First-principles data

| Compound | Case | Theory | Remark | Bader charge of Rh (ground state) [e] | Bader charge of Rh (with the core hole, counting its charge) [e] | Range of the initial-state Rh 3d5/2 shifts over the like atoms (highest less lowest) [eV] |
|---|---|---|---|---|---|---|
| pristine rhodium (111) substrate | surface Rh atom (bonded to 9 Rh, and to N of the adsorbate; 0.1 Å above the adsorbate-free surface's top heavy atom; one of 3 alike) beside reacted NF3 (split into N (on Rh) and 3 × F (on Rh)), coverage 1.01 per nm² | r2SCAN on r2SCAN+rVV10 geometries | other products may be lower | 0.22 | 0.07 | 0.10 |